crystal, space group, system, method, remark, result
Rb2PdF6, Fm-3m, S on F's site, r²SCAN with HSE06 band edges, -, transition level above valence band (+1/0) 2.22 eV; transition level below conduction band (+1/0) 2.39 eV; transition level above valence band (0/-1) 4.15 eV; transition level below conduction band (0/-1) 0.46 eV
Sc2S3, C2/m, "F on S's site, site 4i at 0.26 0 0.76", DD-RSH-CAM, -, transition level above valence band (+1/0) 2.27 eV; transition level below conduction band (+1/0) 0.01 eV
kesterite-type Cu₂ZnSnS₄, -, aluminum at the tin position, HSE, -, transition level above valence band (0/-1) 0.06 eV; transition level below conduction band (0/-1) 1.25 eV
Cu₂CdSiTe₂S₂, "Fmm2, orthorhombic", indium at the cadmium position, DD-RSH-CAM, -, transition level above valence band (+1/0) 0.81 eV; transition level below conduction band (+1/0) 0.50 eV; transition level above valence band (0/-1) 0.92 eV; transition level below conduction band (0/-1) 0.39 eV
Cu6NbVTe8, P-42m, "Nb on Cu's site, site 2e at 0.5 0 0", HSE, further charges may be stable, transition level above valence band (+1/0) 0.43 eV; transition level below conduction band (+1/0) 0.92 eV; transition level above valence band (0/-1) 1.14 eV; transition level below conduction band (0/-1) 0.22 eV
KNa₂O(OH), "I4mm, tetragonal", sodium-site vacancy, r²SCAN with HSE06 band edges, further charges may be stable, transition level above valence band (0/-1) 1.46 eV; transition level below conduction band (0/-1) 2.39 eV
wurtzite AlN, P63mc, Be on Al's site next to Ti on Al's site, HSE, -, transition level above valence band (+1/0) 0.42 eV; transition level below conduction band (+1/0) 5.18 eV; transition level above valence band (0/-1) 4.07 eV; transition level below conduction band (0/-1) 1.53 eV; transition level above valence band (-1/-2) 5.56 eV; transition level below conduction band (-1/-2) 0.04 eV
NiAs-type MgTe, P63/mmc, Co on Mg's site, r²SCAN+rVV10 with HSE06 band edges, -, transition level above valence band (+1/0) 0.01 eV; transition level below conduction band (+1/0) 1.49 eV; transition level above valence band (0/-1) 1.08 eV; transition level below conduction band (0/-1) 0.42 eV
monoclinic HfO₂, "P2₁/c, monoclinic", arsenic at the hafnium position, DD-RSH-CAM, -, transition level above valence band (+1/-1) 2.97 eV; transition level below conduction band (+1/-1) 3.89 eV
LiGaSi₂O₆, "C2/c, monoclinic", antisite silicon on the gallium sublattice, r²SCAN with HSE06 band edges, "further charges may be stable; The perfect crystal gains by a distortion that a defect or a carrier set off in another calculation, so it is probably unstable at 0 K, and these numbers are for the undistorted form", transition level above valence band (+1/0) 5.38 eV; transition level below conduction band (+1/0) 1.14 eV
Ag₄CdSi₂S₇, "Cc, monoclinic", "antisite cadmium on the silver sublattice, 4a position with (x, y, z) = (0.07, 0.29, 0.36)", r²SCAN with HSE06 band edges, -, transition level above valence band (+1/0) 2.34 eV; transition level below conduction band (+1/0) 0.04 eV
TeSe₂, "R3̄m, rhombohedral", niobium at the tellurium position, r²SCAN+rVV10 with HSE06 band edges, -, transition level above valence band (+1/0) 0.41 eV; transition level below conduction band (+1/0) 0.00 eV
FeSi-type RuSi, -, boron at the silicon position, HSE, -, transition level above valence band (0/-1) 0.01 eV; transition level below conduction band (0/-1) 0.75 eV
NdBi₂O₄I, "P4/mmm, tetragonal", lead at the bismuth position, DD-RSH-CAM, 4f levels left out, transition level above valence band (+1/0) 0.09 eV; transition level below conduction band (+1/0) 2.37 eV; transition level above valence band (0/-1) 0.30 eV; transition level below conduction band (0/-1) 2.15 eV
BaAgSF, "P4/nmm, tetragonal", fluorine interstitial, r²SCAN with HSE06 band edges, further charges may be stable, transition level above valence band (0/-1) 0.80 eV; transition level below conduction band (0/-1) 1.73 eV
K2Sn(NH2)6, R-3, Eu on K's site, r²SCAN with HSE06 band edges, further charges may be stable, transition level above valence band (+2/+1) 0.91 eV; transition level below conduction band (+2/+1) 2.93 eV; transition level above valence band (+1/0) 3.67 eV; transition level below conduction band (+1/0) 0.17 eV